Simulation summary

When hexagonal Li₃N (10-10) in P6/mmm, No. 191 (15.6 Å slab) is calculated with PBE, the IP is 2.73 eV.